Calculated properties

SnSi3Ge4 in P3m1, at 1 GPa by MS-PBEl -> average DOS within approximately ±0.2 eV of the Fermi level 0.078 states/eV per atom
Y4AgIn in P4/mmm by MACE-MPA-0 (machine-learned potential) -> mean atomic volume 28.3 Å^3/atom
Li2HfO3 in Cmmm by r²SCAN -> computed band gap Eg 4.63 eV
InGa3BAs5 in R3m by PET-OMat-S (machine-learned potential) -> softest optical mode frequency at q = 0 (negative if unstable) 34.71 1/cm